cubic perovskite BaThO<sub>3</sub> by r²SCAN → density 7.24 g/cm³, energy above competing phases 109 meV/atom, cohesive energy 6.81 eV/atom; vs lab value: density 7.63 g/cm³ (cubic perovskite, theoretical density)
KSmTe2 [Fd-3m], no spin by PBE → density 5.00 g/cm³
LuVO<sub>3</sub> [Pnma, No. 62] by PBE → density 8.22 g/cm³, energy above competing phases 30 meV/atom, cohesive energy 6.65 eV/atom, states at Fermi level 0.60 per eV per atom
Na2AgI4 [Cm] by r²SCAN → density 4.30 g/cm³, energy above competing phases 21 meV/atom, cohesive energy 2.35 eV/atom
MgReH<sub>9</sub> [R3, No. 146] by r²SCAN → density 3.52 g/cm³, energy above competing phases -29 meV/atom, cohesive energy 2.89 eV/atom
AuSBr<sub>7</sub> [Cm, No. 8] by r²SCAN+rVV10 → density 4.48 g/cm³, energy above competing phases 31 meV/atom, cohesive energy 1.99 eV/atom
alpha-Y2Si2O7 [P-1] by r²SCAN → density 4.37 g/cm³, energy above competing phases 7 meV/atom, cohesive energy 6.90 eV/atom; vs lab value: density 4.18 g/cm³ (α, theoretical (X-ray) density)
Cs<sub>2</sub>Ni<sub>2</sub>I<sub>3</sub>Br<sub>3</sub> [P6<sub>3</sub>/mmc, No. 194] by r²SCAN+rVV10 → density 5.05 g/cm³, energy above competing phases 42 meV/atom, cohesive energy 3.08 eV/atom
Zr<sub>2</sub>IBrCl<sub>2</sub> [P-1, No. 2] by r²SCAN+rVV10 → density 4.95 g/cm³, energy above competing phases 24 meV/atom, cohesive energy 4.56 eV/atom
Rb<sub>2</sub>Mn<sub>3</sub>S<sub>4</sub> [Cm, No. 8] by r²SCAN → density 3.53 g/cm³, energy above competing phases 32 meV/atom, cohesive energy 3.84 eV/atom; vs lab value: Rb2Mn3S4 (orthorhombic, Cs2Mn3S4 type, Ibam): density 3.37 g/cm³ (single crystal, pycnometry)
NdInF6 [Imma] by PBE → density 2.95 g/cm³, energy above competing phases 58 meV/atom
Cs3PtF [Cmcm] by r²SCAN → density 5.79 g/cm³, energy above competing phases 52 meV/atom, cohesive energy 2.90 eV/atom
ScPaF<sub>8</sub> [P422, No. 89] by r²SCAN+rVV10 → density 6.02 g/cm³, energy above competing phases -22 meV/atom, cohesive energy 5.94 eV/atom
Ba6GeN3 [P63/m] by r²SCAN → density 4.63 g/cm³, cohesive energy 3.60 eV/atom, states at Fermi level 0.036 per eV per atom
HgMnZrF<sub>6</sub> [F-43m, No. 216] by r²SCAN+U → density 5.09 g/cm³, energy above competing phases 139 meV/atom
triclinic BiAl2SbO6 [P-1] by r²SCAN+rVV10 → density 5.70 g/cm³, energy above competing phases 40 meV/atom, cohesive energy 5.36 eV/atom
BaFeO<sub>4</sub> [I4<sub>1</sub>/a, No. 88] by r²SCAN → density 4.61 g/cm³, energy above competing phases 29 meV/atom, cohesive energy 4.87 eV/atom
rock salt PbTe by r²SCAN+rVV10 → density 8.13 g/cm³, energy above competing phases -282 meV/atom, cohesive energy 3.29 eV/atom; vs lab value: density 8.16 g/cm³ (given as specific gravity), cohesive energy 465 kJ/mol (heats of formation)
TlTiCl<sub>3</sub> [Cmcm, No. 63] by r²SCAN+U+rVV10 → density 4.71 g/cm³, energy above competing phases 6 meV/atom
As2O3 [P321] by r²SCAN+D4 → density 3.68 g/cm³; vs lab value: As2O3 (amorphous): density 3.7 g/cm³
EuAgSb [P6<sub>3</sub>/mmc, No. 194] by r²SCAN → density 7.79 g/cm³, energy above competing phases -68 meV/atom, cohesive energy 3.39 eV/atom, states at Fermi level 0.12 per eV per atom
Li<sub>2</sub>IrTl [Fm-3m, No. 225] by r²SCAN → density 11.80 g/cm³, energy above competing phases 208 meV/atom, cohesive energy 3.15 eV/atom, states at Fermi level 0.28 per eV per atom
GdRuC2 [Cmcm] by r²SCAN → density 8.89 g/cm³, cohesive energy 6.66 eV/atom, states at Fermi level 0.47 per eV per atom
BaLa<sub>2</sub>CuO<sub>5</sub> [P4/mbm, No. 127] by r²SCAN → density 6.76 g/cm³, energy above competing phases -10 meV/atom, cohesive energy 6.00 eV/atom